Simulation summary

adsorbed MoBr4 on Si-terminated Mo3Si(110) carrying 7.4 pre-adsorbed Br per nm², A = 1.35 nm²
functional: optB88-vdW//rev-vdW-DF2
remark: the same calculation in rev-vdW-DF2 missed its lab check on clean surfaces; it may split as it lands; it binds differently on the clean surface
change in adsorption energy from the clean surface (positive if weaker): 2.91 eV

a-In–Ga–Zn–O with cation ratio In:Ga:Zn = 3:2:1, O atom (bonded to 2 In, 1 Ga and 1 Zn at 1.96 to 2.32 Å), defect-free, melt-quenched sample 8
functional: LAK on r²SCAN geometries
remark: such values missed their lab check; a learned potential made the glass
quadrupole coupling C_Q of ¹⁷O: -2.39 MHz

Si (silicon), Ni_i-S_Si, charge +1, spin 1/2, about C1 symmetry, nucleus: Si with 4 Si at 2.35 to 2.36 Å, 4.64 Å from the atom with the most spin
functional: DD-PBE0 on HSE06 geometries
net spin on the atom (in its Voronoi cell): 0.024 electrons

polar Pca2₁ phase of ZrO2 with 6.25 cat.% Ca and compensating vacancies on 3.12% of O sites, film orientation (111), biaxial strain 0%, one Zr30Ca2O62 SQS, switching path: uniform, via tetragonal
functional: HSE06 on r²SCAN+rVV10 geometries
remark: not checked against measurements; the polar phase is strongly distorted; the tetragonal structure is distorted; the reversed state isn't stable
barrier to reach the tetragonal phase: 7.2 meV per formula unit

reaction Al(N(CH3)2)3* → Al(N(CH3)2)2* + N(CH3)2* on Al/Sc-terminated Al3Sc(111) precovered with 3.4 N(CH3)2 per nm², A = 2.03 nm²
functional: rev-vdW-DF2
remark: this method missed its lab check on clean surfaces' barriers; the layer rearranges into a higher form than its reference, and a lower one may exist; any barrier to entering the layer is left out
energy of the transition state relative to the gas-phase reactant: -0.02 eV

formation of SiF3(NH2) and SiF3(OH) from SiF3(NHSiF3) and H2O in aqueous solution, 1 M undissociated species in pure water, implicit solvent only
functional: r²SCAN-D4/SMD//B3LYP-D4
remark: checked against only a few measurements
Gibbs energy of reaction at 25 °C: -53.9 kJ/mol

reaction Al(Me-amd)I* → Al(Me-amd)* + I* on Al/Cu-terminated η2-CuAl(001) (axes b < c < a), Me-amd: N,N'-dimethylacetamidinate
functional: harmonic transition-state theory on RPBE//rev-vdW-DF2
remark: the saddle has no imaginary mode on a rigid slab
log10 of the forward rate constant in s⁻¹ (200 °C): 4.5
log10 of the forward rate constant in s⁻¹ (300 °C): 5.9
log10 of the forward rate constant in s⁻¹ (400 °C): 6.9
log10 of the backward rate constant in s⁻¹ (300 °C, per site at unit coverages): 12.0

a-HfOF2, reaction HfH2* + 2 F* → Hf vacancy + HfH2F2(g) at a top Hf atom (originally bonded to 6 F), cell area 1.39 nm²
functional: RPBE//r²SCAN+rVV10
remark: not checked against measurements; one site of one small amorphous model
desorption energy of the etch product: 1.26 eV